Zn<sub>2</sub>HfZrN<sub>4</sub> (P2/m)
functional: HSE06
bulk modulus B: 208 GPa

Sn<sub>5</sub>Ge<sub>6</sub>C (Pm)
functional: PET-OMAD-S (machine-learned potential)
Debye temperature from elastic constants: 231.5 K